DFT results

HgZnSSe (Pmm2) by PBEsol => softest optical mode frequency at q = 0 (negative if unstable) 37.89 cm^-1, mean κ_lat (T = 300 K) 2.726 W/m-K, average κL at 300 K (isotopically pure) 2.759 W/m-K
RhIn₂ (I4/mcm) by PBEsol => softest optical mode frequency at q = 0 (negative if unstable) 71.37 cm^-1, 300 K lattice-scattering resistivity in the basal plane 10.81 μΩ cm, e-ph resistivity at 300 K (I ∥ c) 22.75 μΩ cm, total EPC strength λ 0.571, electronic mean free path at T = 300 K 8.514 nm
VPd₂Au (P4/mmm), +1.5% uniaxial deformation along [100] by rev-vdW-DF2 => softest optical mode frequency at q = 0 (negative if unstable) 78.79 cm^-1
zinc-blende BeS (F4̄3m), +2% uniaxial deformation along [110] by r2SCAN => softest optical mode frequency at q = 0 (negative if unstable) 535.2 cm^-1, mean κ_lat (T = 300 K) 133.5 W/m-K, average κL at 300 K (isotopically pure) 144.2 W/m-K
NSe (C2/c), under 2 GPa pressure by HSE06+D3(BJ) => softest optical mode frequency at q = 0 (negative if unstable) 46.38 cm^-1
Al₈PAs₃Sb₄ (R3m) by PET-MAD-S 1.6 (machine-learned potential) => softest optical mode frequency at q = 0 (negative if unstable) 31.17 cm^-1, mean κ_lat (T = 300 K) 22.51 W/m-K, κ_lat ⊥ c at 300 K 27.13 W/m-K, κL along the c axis at 300 K 13.27 W/m-K, average κL at 300 K (isotopically pure) 22.72 W/m-K
AgAlSiO₄ (I4̄) by PBEsol => softest optical mode frequency at q = 0 (negative if unstable) 68.36 cm^-1, mean electronic dielectric constant ε∞ 3.161, mean κ_lat (T = 300 K) 3.182 W/m-K, κ_lat ⊥ c at 300 K 3.279 W/m-K, κL along the c axis at 300 K 2.987 W/m-K, average κL at 300 K (isotopically pure) 3.187 W/m-K
HgScAu2Si2 (P-6m2), +4.5% biaxial strain in the (0001) plane by PET-OMAD-S (machine-learned potential) => softest optical mode frequency at q = 0 (negative if unstable) 52.57 cm^-1